First-principles data

Task: estimate the r²SCAN+rVV10 result for AlN(0001), with NH2 on three in four of the top Al atoms and NH3 on the rest, after replacing 1.0 NH2 per nm² by Cl (1.00 nm² cell) (remark: from a provisional projection; the polar slab has an unscreened field).
Answer: pre-modification mean ICOHP of the back bonds to N that survive, at surface Al that becomes bonded to 1 added Cl -5.57 eV and bond-averaged ICOHP for intact back bonds from surface Al with 1 added Cl to neighboring N, after modification -5.77 eV

Task: estimate the r²SCAN+rVV10 result for Al(NMe2)3 adsorbed on α-cristobalite SiO2(101) with 4.9 single silanols per nm² (coverage 0.61 per nm², intact) (remark: this method missed its lab check; counts from the monomer, though the vapour can be largely dimers; at best metastable, as a reacted form is lower in r2SCAN+rVV10).
Answer: ΔE_ads (negative means binding) -1.59 eV

Q: What does HSE06-D3(BJ)//r²SCAN+rVV10 give for the reaction C6H11O* + H2 → C6H12O + H* at a full inhibitor layer of 3-hexyne (bound by hexyne + H* → C6H11*; 2.8 per nm²) on Cu2O(100) with bridging OH at an areal density of 5.6/nm², standing in for copper's native oxide (1.43 nm² cell) (remark: r2SCAN+rVV10 missed its lab check on layers' densities and losses; the gaseous product is hardly bound there)?
A: The ΔE, separated reactants → adsorbed products is 0.76 eV.

Q: What does PBEsol on rescaled r²SCAN geometries give for an interstitial fluorine atom in titanium monoaluminide (TiAl) (P4/mmm) (most stable site, F next to 1 Al and 4 Ti, F taken from HF with release of H2) (remark: not checked against measurements; run without spin, though r2SCAN would give the crystal moments)?
A: The E_sol (no ZPE) is 0.90 eV and the dissolution energy with r2SCAN zero-point correction is 0.85 eV.